MnAl2 in P4/mmm, #123; DFT (r2SCAN); formation enthalpy -0.1 eV/atom
Ca(SeCN)2 in C2/c; hybrid DFT (HSE06); calculated E_gap 4.1 eV
Zr5BN4 in R-3m; DFT (r2SCAN); cell volume per atom 13 A^3/atom
ZrAu(211) surface in P4/mmm, #123; DFT (r2SCAN); surface energy γ 1.5 J/m^2